Calculated properties

## monoclinic YAlTiO$_5$ (#15)
DD-RSH-CAM with spin-orbit coupling results
theoretical band gap: 6.19 eV